When PbMnF4 (I41/a) is calculated with PBE+U, the ΔEf is -2.8 eV atom⁻¹.